First-principles data

| Formula | Symmetry | Case | Theory | Formation energy [eV per atom] |
|---|---|---|---|---|
| CrRbF4 | P4/mmm | - | r²SCAN+U | -3.09 |
| GaNi2Sc | P63/mmc | - | PBE | -0.57 |
| calcium diazenide | I4/mmm | - | PBE | -0.48 |
| NiMnUO6 | P312 | - | r²SCAN+U | -2.17 |
| AcGaO3 | R-3c | - | HSE06 | -2.78 |
| VYKO4 | P4/nmm | - | r²SCAN+U | -2.94 |
| CoNi2Li3O6 | C2 | - | r2SCAN | -1.62 |
| PtICl | Pc | - | r²SCAN+rVV10 | -0.33 |
| PdNiK2F6 | Fm-3m | - | r2SCAN | -2.38 |
| Fe2LiKO4 | P21 | - | r2SCAN | -1.83 |
| LiMnAs | C2 | - | r2SCAN | -0.33 |
| CaFeO4B | Cm | - | r2SCAN | -2.52 |
| VTa2HfO6 | P-1 | - | PBE | -2.61 |
| LiPtIn | Fdd2 | - | r2SCAN | -0.59 |
| Rb3SbAs6 | R3m | - | r2SCAN | -0.38 |
| Ni4Th4Si7 | Cmcm | - | r2SCAN | -0.84 |
| Al8SrBaTe14 | Pm | - | r²SCAN+rVV10 | -0.78 |
| BeCs2SiO4 | F-43m | - | r²SCAN+rVV10 | -2.64 |
| K3OCl | R-3 | - | r2SCAN | -1.57 |
| tetragonal perovskite bismuth cobaltite | - | - | r2SCAN | -1.26 |
| magnesium pyroborate | P-1 | - | PBEsol | -2.68 |
| VCr3O8 | Immm | - | r2SCAN | -2.32 |
| Ga4AuPd3Eu2 | P-4m2 | - | r2SCAN | -0.73 |
| TaNiS2 | P63mc | spin-restricted | r2SCAN | -0.92 |
| Tl6Ni5O18P4 | P-1 | - | r²SCAN+U | -1.73 |
| Mn2Na2Cl3F3 | R32 | - | r2SCAN | -2.35 |
| NiAs-type scandium monotelluride | - | - | PBE | -1.18 |
| NiPtSe2 | P42/m | - | r2SCAN | -0.31 |
| Pt2MoW | Pmm2 | spin-restricted | r2SCAN | -0.30 |
| CuLuCaS3 | Cmcm | - | HSEsol | -1.86 |
| MoCrCl6 | Fdd2 | - | HSE06+D3 | -1.37 |
| Be4MnV | F-43m | - | r2SCAN | -0.34 |